Crystal	Symmetry	Case	Method	Peak thermoelectric power factor per relaxation time at 300 K [×10¹⁰ W/(m K² s)]	Peak thermoelectric power factor per relaxation time at 600 K [×10¹⁰ W/(m K² s)]	Peak thermoelectric power factor per relaxation time at 900 K [×10¹⁰ W/(m K² s)]
CsSnPS4	Pnma	holes	r2SCAN + spin-orbit coupling	13	19	24